{"formula": "Nb3Sb2Te5(111) surface", "sg": "I-43m", "xc": "r2SCAN+rVV10", "remark": "may be polar", "surface energy [J/m2]": 1.12}
{"formula": "In4SnSe8", "sg": "R3m", "xc": "HSE", "theoretical least direct gap [eV]": 0.57}
{"formula": "Tc2FeSi", "sg": "Fm-3m", "xc": "r²SCAN", "shear modulus [GPa]": 126, "Young's modulus [GPa]": 327}
{"formula": "Ti5Al2CN2", "sg": "R-3m", "xc": "HISS", "theoretical band gap by HISS [eV]": 0.00}
{"formula": "LaNi4In6(110) surface", "sg": "I-42m", "xc": "r²SCAN", "remark": "on the LaNi2In2 side of (110), with the saddle 0.51 eV below the gas", "barrier to splitting gaseous H2O in r2SCAN [eV]": 0.00}
{"formula": "Hg4CdSe5", "sg": "I-4m2", "xc": "r2SCAN+rVV10", "volume [Å³/atom]": 28.9}
{"formula": "Tl2SeO4", "sg": "Pnma", "case": "gap: G0W0, wavelength: 589, thickness: 500", "xc": "r2SCAN+rVV10 with independent particles and G0W0's gap, where absorption reaches 1 per μm", "photon energy at which absorption reaches 1 per μm [eV]": 5.50}
{"formula": "LuPt", "sg": "Pnma", "measured": "formation enthalpy = -236.8 kJ/mol (298 K, high temperature calorimetry)", "xc": "r²SCAN", "energy of formation [eV/atom]": -1.38}
{"formula": "Y4Ir2Cl", "sg": "R-3m", "xc": "r2SCAN+D4", "remark": "the magnetic order is undecided", "net moment [μB/atom]": 0.08}
{"formula": "Al7C3N3", "sg": "P63mc", "case": "Cu_i center", "xc": "r²SCAN", "binding energy of one added Cu atom [eV]": -2.50, "volume that one added Cu atom takes up [Å³]": 9.0, "change of the cell's net moment with one Cu atom added [μB]": 0.00}
{"formula": "MgCd2Se3", "sg": "Cmc21", "xc": "HSE", "theoretical band gap [eV]": 2.28}
{"formula": "CaLa2PtO6", "sg": "P21/c", "case": "(10-1) surface", "xc": "r2SCAN+rVV10", "surface energy [J/m2]": 1.58}
{"formula": "NaMgBO3", "sg": "C2/m", "xc": "r²SCAN", "energy of formation [eV/atom]": -2.62}
{"formula": "Ba8GaRh7F40", "sg": "P-1", "case": "(1-10) surface", "xc": "r²SCAN", "surface energy [J/m2]": 0.21}
{"formula": "PrHgTl(11-21) surface", "sg": "P-62m", "xc": "RPBE", "adsorption energy of C by RPBE [eV]": 2.20}
{"formula": "Gd2GeB2O8(101) surface", "sg": "Pbcn", "xc": "r²SCAN", "surface energy [J/m2]": 1.30}
{"formula": "CePd2In6Sn(116) surface", "sg": "I4/mmm", "xc": "RPBE", "work function [eV]": 3.85}
{"formula": "Pb2Te3", "sg": "C2/c", "case": "(111) surface", "xc": "r2SCAN+rVV10", "surface energy [J/m2]": 0.38}
{"formula": "Tl2Mg3Cl8", "sg": "R-3m", "xc": "r2SCAN+rVV10", "density [g/cm³]": 3.66, "energy above competing phases [meV/atom]": 43, "cohesive energy [eV/atom]": 3.48}
{"formula": "AlGeO3", "sg": "P-31m", "xc": "the study of doping limits (r2SCAN, against HSE06's band edges)", "n-type doping limit below the conduction-band bottom [eV]": 0.89, "p-type doping limit above the valence-band top [eV]": 2.06}
{"formula": "Bi11GaF36", "sg": "C2", "case": "no spin", "xc": "r2SCAN0", "energy of formation [eV/atom]": -2.61}
{"formula": "Ba3CdCr4(PO4)8", "sg": "P1", "xc": "r2SCAN+U", "energy of formation [eV/atom]": -2.55}
{"formula": "ZnBeSi2N4", "sg": "I-4", "case": "O_i center", "xc": "r2SCAN, against HSE06's band edges", "defect's donor level, below the conduction-band bottom [eV]": 2.41, "defect's acceptor level, above the valence-band top [eV]": 3.19, "defect's deepest level, from the nearer band edge [eV]": 2.37}
{"formula": "Hf3Sn", "sg": "I4/mmm", "xc": "r²SCAN", "energy of formation [eV/atom]": -0.27}